Within PBEsol, orthorhombic Ta4ReWMn2 in Pmm2, #25 is found to have a DOS near EF (about ±0.4 eV) of 0.492 states/eV per atom, a G_VRH of 118.5 GPa, a VRH Young's modulus of 309.6 GPa, a highest zone-center phonon frequency of the computed cell of 275.2 cm-1, a ΔH_mix relative to Ta2WMn (Pmma) and Ta2ReMn (Pmma) of -0.389 meV per atom and a Poisson's ratio (Voigt–Reuss–Hill average) of 0.307.

A neutral Zn vacancy in Ca2Rh3Zn in R-3m (24-atom cell) was studied in r²SCAN+D3(BJ)-ATM, where its DOS near EF (about ±0.4 eV) equals 0.886 states/eV per atom.

A neutral Zr vacancy in tetragonal Zr4GaSi in I422, #97 (24-atom cell) was studied in r2SCAN, where its DOS near EF (about ±0.4 eV) equals 0.871 states/eV per atom.

Within rVV10, monoclinic Mo2ReSnS8 in Cm, #8 (remark: doubtful: it relaxed to a cell whose proportions differ from the given one's by over 8%) is found to have a DOS near EF (about ±0.4 eV) of 0.140 states/eV per atom.